Task: estimate the DFT (r2SCAN) result for SrPbTi2O6 [Imm2, no. 44].
Answer: volume per atom 12.3 Å3/atom